Task: estimate the r2SCAN with spin–orbit coupling result for positive charge carriers (holes) in Mg₂TaN₃ (space group No. 36).
Answer: S (600 K, doping 1e+18 cm⁻³) 782 μV/K, S (600 K, doping 1e+19 cm⁻³) 584 μV/K, S (600 K, doping 1e+20 cm⁻³) 387 μV/K and S (600 K, doping 1e+21 cm⁻³) 196 μV/K

Task: estimate the r2SCAN with spin–orbit coupling result for positive charge carriers (holes) in chalcopyrite CuGaTe₂ (remark: The undoped crystal's own electrons and holes change the coefficient by 10 μV/K or more up to 10¹⁹ per cm³ at 900 K, and the second set's often at heavier doping and lower temperature too. Those values hang on the gap, and on giving electrons and holes the same relaxation time. r2SCAN usually makes a gap too narrow. HSE06 gives these bands a gap of 1.18 eV).
Answer: S (600 K, doping 1e+18 cm⁻³) 526 μV/K, S (600 K, doping 1e+19 cm⁻³) 336 μV/K, S (600 K, doping 1e+20 cm⁻³) 161 μV/K and S (600 K, doping 1e+21 cm⁻³) 65 μV/K

Task: estimate the r2SCAN with spin–orbit coupling result for free carriers (electrons) in beta-LiErO₂.
Answer: S (600 K, doping 1e+18 cm⁻³) -485 μV/K, S (600 K, doping 1e+19 cm⁻³) -290 μV/K and S (600 K, doping 1e+20 cm⁻³) -118 μV/K

Task: estimate the HSE06 with spin–orbit coupling result for free carriers (electrons) in SrCaGaGeN (space group No. 11).
Answer: S (600 K, doping 1e+18 cm⁻³) -154 μV/K, S (600 K, doping 1e+19 cm⁻³) -428 μV/K, S (600 K, doping 1e+20 cm⁻³) -244 μV/K and S (600 K, doping 1e+21 cm⁻³) -80 μV/K

Task: estimate the HSE06 with spin–orbit coupling result for positive charge carriers (holes) in SrSnO₃ (space group No. 167).
Answer: S (600 K, doping 1e+18 cm⁻³) 778 μV/K, S (600 K, doping 1e+19 cm⁻³) 580 μV/K, S (600 K, doping 1e+20 cm⁻³) 383 μV/K and S (600 K, doping 1e+21 cm⁻³) 195 μV/K

Task: estimate the r2SCAN with spin–orbit coupling result for positive charge carriers (holes) in BaMgTe₂O₇ (space group No. 40).
Answer: S (600 K, doping 1e+18 cm⁻³) 714 μV/K, S (600 K, doping 1e+19 cm⁻³) 515 μV/K, S (600 K, doping 1e+20 cm⁻³) 317 μV/K and S (600 K, doping 1e+21 cm⁻³) 123 μV/K

Task: estimate the HSE06 with spin–orbit coupling result for positive charge carriers (holes) in ZnH₂Se₂O₈ (space group No. 14) (remark: The holes are so heavy that they may hop rather than move in bands, which the calculation assumes).
Answer: S (600 K, doping 1e+18 cm⁻³) 803 μV/K, S (600 K, doping 1e+19 cm⁻³) 605 μV/K, S (600 K, doping 1e+20 cm⁻³) 407 μV/K and S (600 K, doping 1e+21 cm⁻³) 212 μV/K

Task: estimate the r2SCAN with spin–orbit coupling result for free carriers (electrons) in Ag₆GeO₄(SO₄) (space group No. 141) (remark: The undoped crystal's own electrons and holes change the coefficient by 10 μV/K or more up to 10¹⁹ per cm³ at 300 K, up to 10²⁰ at 600 K and up to 10²⁰ at 900 K, and the second set's often at heavier doping and lower temperature too. Those values hang on the gap, and on giving electrons and holes the same relaxation time. r2SCAN usually makes a gap too narrow. HSE06 gives these bands a gap of 0.78 eV).
Answer: S (600 K, doping 1e+18 cm⁻³) -58 μV/K, S (600 K, doping 1e+19 cm⁻³) -67 μV/K, S (600 K, doping 1e+20 cm⁻³) -108 μV/K and S (600 K, doping 1e+21 cm⁻³) -44 μV/K

Q: What does HSE06 with spin–orbit coupling give for free carriers (electrons) in Cu₂HgSiTe₃Se (space group No. 8)?
A: The S (600 K, doping 1e+18 cm⁻³) is -385 μV/K, the S (600 K, doping 1e+19 cm⁻³) is -206 μV/K and the S (600 K, doping 1e+20 cm⁻³) is -85 μV/K.

Task: estimate the HSE06 with spin–orbit coupling result for free carriers (electrons) in RbOH·H₂O (space group No. 36).
Answer: S (600 K, doping 1e+18 cm⁻³) -480 μV/K, S (600 K, doping 1e+19 cm⁻³) -285 μV/K and S (600 K, doping 1e+20 cm⁻³) -114 μV/K

Task: estimate the HSE06 with spin–orbit coupling result for free carriers (electrons) in Na₃AlF₆ (space group No. 71).
Answer: S (600 K, doping 1e+18 cm⁻³) -515 μV/K, S (600 K, doping 1e+19 cm⁻³) -319 μV/K and S (600 K, doping 1e+20 cm⁻³) -140 μV/K

Q: What does HSE06 with spin–orbit coupling give for free carriers (electrons) in kesterite-type Cu₂ZnSnSe₄?
A: The S (600 K, doping 1e+18 cm⁻³) is -304 μV/K, the S (600 K, doping 1e+19 cm⁻³) is -141 μV/K and the S (600 K, doping 1e+20 cm⁻³) is -93 μV/K.